At the EAM (force field) level, Ta2Mo5Co (space group Pmmm) shows a lowest q = 0 optical phonon frequency ν$_{opt}$ (minus sign if imaginary) of 81.91 1/cm.
According to SevenNet-0 (machine-learned potential), NiPtSn$_8$ (space group C222) has a lowest q = 0 optical phonon frequency ν$_{opt}$ (minus sign if imaginary) of 35.54 1/cm.
At the DFT-LDA level, AlPSiS (space group P3m1) shows a lowest q = 0 optical phonon frequency ν$_{opt}$ (minus sign if imaginary) of 90.64 1/cm.
At the EAM (force field) level, FeCo3Pt (space group P21/m) shows a lowest q = 0 optical phonon frequency ν$_{opt}$ (minus sign if imaginary) of 91.84 1/cm.
According to PET-MAD-S 1.6+D3(BJ) (machine-learned potential), In7GaSe4S4 (space group P3m1) has a lowest q = 0 optical phonon frequency ν$_{opt}$ (minus sign if imaginary) of 12.92 1/cm.
At the SevenNet-0+D3(BJ) (machine-learned potential) level, Pb$_2$ZrTiO$_6$ (PZT 50/50) (space group P4/mmm) shows a lowest q = 0 optical phonon frequency ν$_{opt}$ (minus sign if imaginary) of -212.0 1/cm.
At the PET-OMat-S (machine-learned potential) level, TiV$_3$Mn$_8$ (space group P-4m2) shows a lowest q = 0 optical phonon frequency ν$_{opt}$ (minus sign if imaginary) of 134.5 1/cm.
According to GGA-PBEsol, CoCu15 (space group P-6m2) has a lowest q = 0 optical phonon frequency ν$_{opt}$ (minus sign if imaginary) of 80.36 1/cm.